Simulation summary

At the r²SCAN level, ScMgCu4Sn2 (space group P4/mmm) shows a n(Sc 3d) per atom summed over filled states of 2.2, a centroid of the occupied Sc 3d PDOS (EF = 0) of -2.34 eV, a n(Cu 3d) per atom summed over filled states of 9.8, a centroid of the occupied Cu 3d PDOS (EF = 0) of -3.77 eV, a n(Sn 5s) per atom summed over filled states of 1.5 and a centroid of the occupied Sn 5s PDOS (EF = 0) of -8.62 eV. According to r2SCAN+U, CaIrO3-type NaNiF3 has an elastic constant C44 of 25.2 GPa, an elastic constant C55 of 25.2 GPa and an elastic constant C66 of 41.7 GPa.